Computed values

[vdW-DF-cx] orthorhombic In2GaN3 [Immm]: CBM effective mass = 0.09 m_0
[GGA-PBEsol] hexagonal close-packed Ag, at a pressure of 4.5 GPa: mean density of states in a window of roughly ±0.2 eV centred on EF = 0.277 states/eV per atom, average vF = 13.35 10⁵ m/s, ħω_p (directional average) = 9.202 eV, free-carrier plasma energy in the ab plane = 9.205 eV, Drude plasma energy ħω_p along the c axis = 9.196 eV, direction-averaged resistivity scaling figure of merit (ρ0λ) = 7.977 10⁻¹⁶ Ω m² [experiment: Ag (Fm-3m) at ambient pressure: plasma energy = 9.2 eV (optical constants), plasma energy = 9.1 eV (300 K, infrared Drude fit)]